With r2SCAN+rVV10, we obtain for BePoTeZn (Pmc2_1) a net magnetic moment μ of 0.00 μB per atom.